First-principles data

With HSE06@PBE, we obtain for monoclinic Si2GeN4 (space group P21/m, no. 11) a computed Eg of 5.22 eV.

Calculations on cubic RbMnF3 (ε_biax = -1.5% in the (001) plane) with DFT-PBEsol yield a highest spin moment of any atom of 4.368 μ_B, a strain energy of 3.272 meV/atom and a mean in-plane normal stress in the tension-positive convention of -2.135 GPa.

With rev-vdW-DF2, we obtain for AlB3N4 (space group Pm) (+1% uniaxial strain along [100]) an orientationally averaged effective hole mass (harmonic average) of 0.952 m0, a strain energy of 0.864 meV/atom and a tension-positive uniaxial stress of 3.853 GPa.

Calculations on hexagonal ordered CuS0.5Se0.5 (space group P-6m2, no. 187) (at a pressure of 12 GPa) with WC yield a cell volume per atom of 16.4 Å^3/atom.

Calculations on rhombohedral CaRu2HfO6 (space group R32, no. 155) with SCAN (remark: doubtful: it includes the strain energy of another functional's geometry) yield a ΔHf of -2.13 eV atom⁻¹.

With MACE-MPA-0 (machine-learned potential), we obtain for tetragonal SiHfCN (space group P4/mmm, no. 123) a K0 of 225 GPa.

Calculations on tetragonal ZrV4N5 (space group I4/mmm, no. 139) with PET-OMat-S (machine-learned potential) yield a ΔHf of -1.13 eV atom⁻¹.

Calculations on NbW3Si8 (space group Cmmm) with DFT (LDA) (remark: doubtful: it includes the strain energy of another functional's geometry) yield a ΔHf of -0.47 eV atom⁻¹.

Calculations on trigonal NiIn2 (space group P-3m1, no. 164) with DFT-PBE yield a ΔHf of 0.08 eV atom⁻¹.

With PBE+D3, we obtain for monoclinic ordered ZnS0.25Se0.75 (space group Cm, no. 8) a computed minimum direct band gap of 1.514 eV.

With DFT-PBEsol, we obtain for trigonal ordered Ge0.75Sn0.25 (space group P3m1, no. 156) a cell volume per atom of 25.7 Å^3/atom.

With PET-OMat-S (machine-learned potential), we obtain for Al3B5N8 (space group Cm) a cell volume per atom of 7.7 Å^3/atom.

With DFT-PBE, we obtain for tetragonal BaCaRu2O6 (space group I-42m, no. 121) a cell volume per atom of 12.6 Å^3/atom.

Calculations on monoclinic RuFeTe4 (space group P2/m, no. 10) (+1% strain applied along the [010] axis) with DFT (LDA) (remark: without LO-TO splitting) yield a highest-frequency Γ mode without LO–TO splitting of 280 cm^-1.

Calculations on cubic Y2FeAlO6 (space group Fm-3m, no. 225) (at a pressure of 10 GPa) with PBE+U yield a highest spin moment of any atom of 4.325 μ_B.

Calculations on Li4Cl3Br (space group Cmmm) (-1% uniaxial strain along [100]) with vdW-DF2 yield a cell volume per atom of 18.8 Å^3/atom.